Calculations on ordered Sr0.25Ca0.75MnO3 (Pm) with r2SCAN+U yield a linear pressure coefficient of Eg of 22.9 meV/GPa, a theoretical change in band gap per unit volumetric strain of -4.38 eV, a volume scaling exponent of the magnetic moment of 0.53 and a bulk modulus of 191 GPa.